Computed values

hexagonal VHfS4 [P-6m2, No. 187], on the lattice of WHfS4
functional: r2SCAN+D3(BJ)
net moment: 0.17 μB per atom

orthorhombic TiAg2 [Cmcm, No. 63]
functional: PBEsol+SOC
remark: not the ground state
net moment: 0.20 μB per atom

wolframite-type nickel(II) molybdate, +2.4% uniaxial strain along [100]
functional: r2SCAN+rVV10
remark: not the ground state
net moment: 0.33 μB per atom

1T-vanadium(IV) selenide [P-3m1, No. 164], +2% uniaxial strain along [0001]
functional: r2SCAN+rVV10
net moment: 0.36 μB per atom